TiN in Fm-3m, osmium replacing titanium, element-rich limits at μ<sub>i</sub> = μ<sub>i</sub>(pure element) or where a vacancy formation energy reaches zero, other compounds neglected; optB86b-vdW on r²SCAN geometries (remark: not checked against measurements); solution energy (Ti-rich, Os from bulk Os): 4.89 eV; solution energy (N-rich, Os from bulk Os): 2.37 eV
TaSi2 in P6222, K on Si's site, rich limits set by the pure elements or spontaneous vacancies, ignoring other compounds; RPBE on r²SCAN geometries (remark: not checked against measurements); solution energy (Ta-rich, K from bulk K): 6.02 eV; solution energy (Si-rich, K from bulk K): 6.68 eV
W<sub>2</sub>C in P-31m, gallium replacing tungsten, element-rich limits at μ<sub>i</sub> = μ<sub>i</sub>(pure element) or where a vacancy formation energy reaches zero, other compounds neglected; PBEsol on r²SCAN geometries (remark: not checked against measurements); solution energy (W-rich, Ga from bulk Ga): 1.67 eV; solution energy (C-rich, Ga from bulk Ga): 1.57 eV
interstitial Co in OH-containing a-SiO<sub>2</sub> at one OH group per six Si, charge +2, Fermi level at the gap centre, ⟨lowest-energy site⟩ averaged over the simulation cells; PBEsol on r²SCAN geometries (remark: not checked against measurements; the glass is a bond-switching model); solution energy (against bulk Co): 4.20 eV; solution energy (against a free Co atom): -1.62 eV
MoN in Pnma, rhodium interstitial; PBEsol on r²SCAN geometries (remark: not checked against measurements; the perfect host can distort, which makes this less sure); solution energy (against bulk Rh): 7.18 eV
NbSi<sub>2</sub> in P6<sub>2</sub>22, osmium replacing niobium, element-rich limits at μ<sub>i</sub> = μ<sub>i</sub>(pure element) or where a vacancy formation energy reaches zero, other compounds neglected; DFT-r2SCAN (remark: not checked against measurements); solution energy (Nb-rich, Os from bulk Os): 1.31 eV; solution energy (Si-rich, Os from bulk Os): -0.30 eV
W in Pm-3n, osmium at a substitutional site, most favorable crystallographically distinct site; DFT-r2SCAN (remark: not checked against measurements); solution energy (against bulk Os): -0.23 eV
interstitial Pd impurity in hydrogenated silicon carbonitride dielectric (amorphous SiCN:H, [H] = 39 at.%), charge -1, Fermi level at the gap centre, ⟨lowest-energy site⟩ averaged over the simulation cells; DD-PBE0 on r²SCAN geometries (remark: not checked against measurements; the glass is a bond-switching model); solution energy (against a free Pd atom): -0.81 eV
WC in P-6m2, bismuth replacing carbon; PBEsol on r²SCAN geometries (remark: not checked against measurements); solution energy (against bulk Bi and diamond): 11.45 eV
V<sub>2</sub>AlC in P6<sub>3</sub>/mmc, B at a vacancy trap on the V sublattice, vacancy creation plus B insertion beside 3 C, B<sub>2</sub>H<sub>6</sub> dissociating to supply B and give off H<sub>2</sub>, removed V at the pure element's chemical potential; r²SCAN+rVV10 on rescaled r²SCAN geometries (remark: not checked against measurements); solution energy (without zero-point energy): 3.83 eV; solution energy (with zero-point energy from r2SCAN): 3.50 eV
Ga interstitial in a-Ta<sub>39</sub>Al<sub>14</sub>N<sub>47</sub>, atom relaxed after insertion at the largest voids, unweighted mean over sites; RPBE on r²SCAN geometries (remark: not checked against measurements; a learned potential made the glass); solution energy (against bulk Ga): 1.76 eV
RuAl in Pm-3m, rhodium replacing ruthenium, element-rich limits at μ<sub>i</sub> = μ<sub>i</sub>(pure element) or where a vacancy formation energy reaches zero, other compounds neglected; optB86b-vdW on r²SCAN geometries (remark: not checked against measurements); solution energy (Ru-rich, Rh from bulk Rh): -1.02 eV; solution energy (Al-rich, Rh from bulk Rh): -2.28 eV
an extra Li atom in amorphous Ru70Ta30, relaxed from the largest voids, mean over sites; DFT-r2SCAN (remark: not checked against measurements; a learned potential made the glass); solution energy (against bulk Li): 0.42 eV; solution energy at the easiest hop's saddle (against bulk Li): 1.61 eV
Mo interstitial in a-Ru<sub>50</sub>Ti<sub>50</sub>, atom relaxed after insertion at the largest voids, unweighted mean over sites; DFT-r2SCAN (remark: not checked against measurements; a learned potential made the glass); solution energy (against bulk Mo): 0.93 eV
Ti<sub>2</sub>CN in I4<sub>1</sub>/amd, iron replacing carbon, ordered alloy; RPBE on r²SCAN geometries (remark: not checked against measurements); solution energy (against bulk Fe and diamond): 5.05 eV
Ir interstitial in a-MgAl<sub>2</sub>O<sub>4</sub>, charge +1, Fermi level at the gap centre, ⟨lowest-energy site⟩ averaged over the simulation cells; PBEsol on r²SCAN geometries (remark: not checked against measurements; a learned potential made the glass); solution energy (against bulk Ir): 4.03 eV; solution energy (against a free Ir atom): -4.34 eV
amorphous ZrSiO4, one H2O molecule, at one cell's lowest site, centred 2.42 Å from the nearest atom of the undisturbed glass, closest contact H to O 1.60 Å; r²SCAN+rVV10 (remark: not checked against measurements; a learned potential made the glass; bonds of the glass change; for the intact gas, which may also react with the glass); solution energy (from the free gas, negative if bound): -1.29 eV; zero-point correction to the solution energy: 0.13 eV
IrO<sub>2</sub> in P4<sub>2</sub>/mnm, magnesium replacing iridium; DFT-r2SCAN (remark: not checked against measurements); solution energy (against bulk Mg and bulk Ir): -3.88 eV
ZrN in Fm-3m, P trapped at a vacancy of Zr, P next to 1 N, including the vacancy's formation, P taken from PH3 with release of H2, removed Zr referred to the pure element; PBEsol on rescaled r²SCAN geometries (remark: not checked against measurements); solution energy (without zero-point energy): 6.08 eV; solution energy (with zero-point energy from r2SCAN): 5.91 eV
Ta<sub>2</sub>AlC in P6<sub>3</sub>/mmc, platinum interstitial; optB86b-vdW on r²SCAN geometries (remark: not checked against measurements); solution energy (against bulk Pt): -0.11 eV
Hf in P63/mmc, Nb on Hf's site; PBEsol on r²SCAN geometries (remark: not checked against measurements); solution energy (against bulk Nb): 0.59 eV
ZrC in Fm-3m, tin replacing zirconium; PBEsol on r²SCAN geometries (remark: not checked against measurements); solution energy (against bulk Sn and bulk Zr): 5.80 eV
V2N in P-31m, interstitial Re; DFT-r2SCAN (remark: not checked against measurements); solution energy (against bulk Re): 6.09 eV
NiAl in Pm-3m, osmium replacing aluminum, element-rich limits at μ<sub>i</sub> = μ<sub>i</sub>(pure element) or where a vacancy formation energy reaches zero, other compounds neglected; optB86b-vdW on r²SCAN geometries (remark: not checked against measurements); solution energy (Ni-rich, Os from bulk Os): 1.21 eV; solution energy (Al-rich, Os from bulk Os): 2.28 eV
Ti<sub>3</sub>SiC<sub>2</sub> in P6<sub>3</sub>/mmc, germanium replacing titanium, most favorable crystallographically distinct site; RPBE on r²SCAN geometries (remark: not checked against measurements); solution energy (against bulk Ge and bulk Ti): 4.61 eV
an extra Ge atom in amorphous AlN, charge +4, Fermi level at mid-gap, mean over cells' lowest sites; DD-PBE0 on r²SCAN geometries (remark: not checked against measurements; a learned potential made the glass); solution energy (against a free Ge atom): 0.38 eV
In<sub>2</sub>O<sub>3</sub> (amorphous), one H2 molecule, lowest-energy site in one cell, centered 2.06 Å from the nearest atom of the pristine glass, shortest contact H–O 1.80 Å; r²SCAN on r²SCAN+rVV10 geometries (remark: not checked against measurements; a learned potential made the glass; for the intact gas, which may also react with the glass); solution energy (from the free gas, negative if bound): 0.11 eV
Mo2C in Pbcn, Be on Mo's site, rich limits set by the pure elements or spontaneous vacancies, ignoring other compounds; optB86b-vdW on r²SCAN geometries (remark: not checked against measurements); solution energy (Mo-rich, Be from bulk Be): 1.29 eV; solution energy (C-rich, Be from bulk Be): 1.01 eV
Ir interstitial in a-Nb<sub>2</sub>O<sub>5</sub>, charge +3, Fermi level at the gap centre, ⟨lowest-energy site⟩ averaged over the simulation cells; PBEsol on r²SCAN geometries (remark: not checked against measurements; a learned potential made the glass; the glass settled further in some cells); solution energy (against bulk Ir): 0.82 eV; solution energy (against a free Ir atom): -7.56 eV
NbN in P-6m2, germanium replacing niobium; DFT-r2SCAN (remark: not checked against measurements); solution energy (against bulk Ge and bulk Nb): 4.96 eV
Ni<sub>3</sub>Si in Pm-3m, tin replacing silicon, element-rich limits at μ<sub>i</sub> = μ<sub>i</sub>(pure element) or where a vacancy formation energy reaches zero, other compounds neglected; PBEsol on r²SCAN geometries (remark: not checked against measurements); solution energy (Ni-rich, Sn from bulk Sn): -0.41 eV; solution energy (Si-rich, Sn from bulk Sn): 1.70 eV
TiAl<sub>3</sub> in I4/mmm, bromine interstitial, ground-state configuration, Br kicks out Al and occupies its site, 6 Al + 3 Ti neighbours, host Al off lattice sites, Br supplied by HBr with H<sub>2</sub> evolved; PBEsol on rescaled r²SCAN geometries (remark: not checked against measurements); solution energy (without zero-point energy): 4.78 eV; solution energy (with zero-point energy from r2SCAN): 4.77 eV